Computed values

| compound | symmetry | system | functional | remark | result | experiment |
|---|---|---|---|---|---|---|
| ScAgSe2 | R3m | - | N12-SX | - | calculated bandgap 1.65 eV | - |
| RbAgAlF6 | C2, No. 5 | - | r2SCAN | - | volume per atom 17.0 Å³ per atom | - |
| Hf3Zr2S6Se4 | P3m1, No. 156 | at 1 gigapascals | HISS | - | calculated lowest direct bandgap 1.815 eV | - |
| MgCd2Zn3Te6 | P3m1, No. 156 | - | evGW@r²SCAN | - | calculated lowest direct bandgap 2.226 eV | - |
| Sr2TaNO3 | Cmcm, No. 63 | - | MACE-MPA-0 (machine-learned potential) | - | formation energy from the elements -2.65 eV per atom | - |
| MgZnO2 | Cmmm, No. 65 | (001) plane strained biaxially by +0.75% | HSE06 | - | calculated bandgap 3.76 eV | Mg0.5Zn0.5O (alloy): band gap = 4.5 eV (film, metastable solid solution) |
| PdAgO2 | C2/m, No. 12 | - | PBEsol+DMFT | - | maximum PM-phase persistent d-shell moment 0.029 μB; max. instantaneous d moment 1.129 μB | - |
| CdPbSnSe2Te | Imm2, No. 44 | - | PET-OMat-S (machine-learned potential) | - | ω_max(Γ) of the simulation cell 136.1 cm^-1 | - |
| TaIrSi | F-43m, No. 216 | -4.5% uniaxial strain parallel to [111] | WC | - | calculated bandgap 0.60 eV | - |
| BaZrP2 | R-3m, No. 166 | - | HSE06 | - | formation energy from the elements -1.31 eV per atom | - |
| NbV2C | Cmcm, No. 63 | - | PET-OMat-S (machine-learned potential) | - | softest optical mode frequency at q = 0 (negative if unstable) 164.2 cm^-1 | - |
| VMo2S5Se | P3m1 | on the lattice of WMo2S5Se | HISS | - | max. atomic spin moment ms 1.145 μB | - |
| GaAl2NP2 | Imm2 | - | PBEsol+D3(BJ) | - | volume per atom 16.5 Å³ per atom | - |
| MgLiAgTiSe4 | I-4, No. 82 | - | r2SCAN | - | reciprocal of the direction-averaged inverse hole effective mass 1.220 mₑ; ω_max(Γ) of the simulation cell 338.1 cm^-1; ΔH_mix relative to MgAg2TiSe4 (I-4) and MgLi2TiSe4 (I-4) -2.793 meV per atom | - |
| Sc2PdCu | P4/mmm, No. 123 | - | HSE06 | - | elastic modulus C13 77.76 GPa; elastic modulus C33 151.1 GPa; elastic modulus C44 43.53 GPa; polycrystalline Poisson's ratio ν (Hill average) 0.320; isotropic aggregate VP 5.081 km s⁻¹; polycrystalline transverse sound velocity 2.614 km s⁻¹ | - |
| CsRbLi2I4 | Imm2, No. 44 | +2% (100) biaxial strain, out-of-plane dimension fixed | r2SCAN | - | strain-induced change in total energy 2.889 meV per atom; average in-plane normal stress (+ tensile, − compressive) 0.531 GPa | - |
| Li2LaAlO4 | I-42m | - | r2SCAN | - | formation energy from the elements -3.06 eV per atom | - |
| CoBr3 | C2/m | on the lattice of RhBr3 | r²SCAN+rVV10 | - | mean nearest-neighbour distance 2.414 angstrom; mean Co-site bond distance (CN = 6) 2.416 angstrom | - |
| La3Ga2 | I4/mmm | -3% biaxial strain in the (001) plane | HSE06 | - | N(E) within ~0.2 eV of EF 0.894 states/eV per atom | - |
| Fe5Co | Cmmm, No. 65 | - | r2SCAN | - | mass per unit volume 8.124 g/cm³; mean nearest-neighbour distance 2.449 angstrom; unit-cell edge length a 4.015 angstrom; lattice constant b 8.588 angstrom; c lattice constant 4.009 angstrom; mean Co-site bond distance (CN = 8) 2.451 angstrom | - |
| Ba2ZrPbO6 | Fm-3m | +1% uniaxial strain along [111], other dimensions held | vdW-DF-C09 | - | strain-induced change in total energy 1.099 meV per atom; uniaxial tensile stress (negative in compression) 2.258 GPa | - |
| ZnHgSn2P3Sb | P1, No. 1 | - | PBE0 | - | calculated bandgap 1.22 eV | - |
| Mg3La3Cu2AuZn3 | Imm2, No. 44 | - | PET-OMat-S (machine-learned potential) | - | arithmetic mean of the Voigt and Reuss shear moduli 15.64 GPa; VRH-averaged elastic modulus E 43.07 GPa; ω_max(Γ) of the simulation cell 191.4 cm^-1; ΔH_mix relative to MgLaCuZn (F-43m) and MgLaAuZn (F-43m) 0.271 meV per atom; polycrystalline Poisson's ratio ν (Hill average) 0.377; isotropic aggregate VP 3.510 km s⁻¹ | - |
| Sc3Co2Ga | P4/mmm, No. 123 | -3.6% uniaxial strain parallel to [001] | HSE06 | doubtful | strain-induced change in total energy 9.894 meV per atom | - |